C11b TaNi₂(001) contact to rhombohedral Ba₃Nb₂O₈(0001) / r²SCAN+rVV10 with HSE06 band edges (remark: this method failed a lab check: a barrier's change between two metals on one substrate) / Schottky barrier to the conduction band: 1.80 eV / Schottky barrier to the valence band: 4.39 eV
Te_Si at the TiSi(001)/Si(111) interface, 1.95×10¹⁴ atoms/cm² / HSE06 (remark: this method puts another site lower; a lone dopant may differ; an idealized interface; the same calculation in r2SCAN failed its lab check) / electron Schottky barrier height: 0.15 eV / Schottky barrier height for holes: 1.00 eV
Fm-3m Ir(100) on Pm-3m YPd3(100) / r²SCAN+rVV10 / interfacial work of separation: 4.20 J m⁻² / d_min (film–substrate): 2.63 Å / work function difference (Ir minus YPd₃): 2.05 eV
H as an interstitial at the interface of C49-TiSi2(131) on Si(111), 1.3×10¹⁴ per cm² / r2SCAN (remark: an idealized interface; this method failed its lab check) / electron Schottky barrier height: 0.65 eV / Schottky barrier height for holes: 0.13 eV
Mn5Si3-type Ti₅Si₃(10-10)/cubic Sc₃InN(110) interface / r²SCAN+rVV10 / interfacial work of separation: 2.51 J m⁻² / d_min (film–substrate): 2.35 Å / work function difference (Ti₅Si₃ minus Sc₃InN): 0.86 eV
Ba₀.₅Sr₀.₅Zr₀.₅Ti₀.₅O₃–LaScO₃ heterointerface grown on Ba₀.₅Sr₀.₅Zr₀.₅Ti₀.₅O₃(001) / a dielectric-dependent hybrid + spin-orbit coupling (remark: this method failed a lab check: barrier for electrons) / CBO (LaScO₃ − Ba₀.₅Sr₀.₅Zr₀.₅Ti₀.₅O₃): 1.959 eV
LaGaO₃–La₀.₅Bi₀.₅Al₀.₂₅Sc₀.₇₅O₃ heterointerface grown on La₀.₅Bi₀.₅Al₀.₂₅Sc₀.₇₅O₃(001) / a dielectric-dependent hybrid + spin-orbit coupling / VBO (LaGaO₃ − La₀.₅Bi₀.₅Al₀.₂₅Sc₀.₇₅O₃): -0.712 eV / calculated bandgap of LaGaO₃: 5.504 eV / calculated bandgap of La₀.₅Bi₀.₅Al₀.₂₅Sc₀.₇₅O₃: 4.074 eV
tetragonal AlInP₂(112) [zincblende (110)]/cubic Ge(110) interface, coincidence cell 2 / r²SCAN+rVV10 / interfacial work of separation: 2.15 J m⁻² / closest approach of atoms across the junction: 2.36 Å / interface dipole potential step: -0.22 eV
a-Mg₀.₉Hf₀.₁O₀.₈N₀.₂/4H-SiC / dielectric-dependent PBE0 (remark: a learned potential made the glass) / calculated energy gap of the insulator: 4.250 eV
P63/mmc NiSb(10-10) on F-43m AlSb(110) / r²SCAN+rVV10 (remark: this method failed a lab check: work of separation) / interfacial work of separation: 0.81 J m⁻²
a-ZrO₂ with a largely disordered Ba₃Pt overlayer / r2SCAN (remark: a learned potential made the glass; this method failed its lab check) / effective work function of the metal on the dielectric: 3.396 eV
NiSi(010)/Si(001) interface with interstitial H, 0.84×10¹⁴ atoms/cm² / r2SCAN (remark: another sort of site lies lower; an idealized interface; this method failed its lab check) / E_seg (from bulk Si): -1.27 eV / segregation energy from bulk NiSi: -0.65 eV / ΔSBH for electrons (doped − undoped): -0.06 eV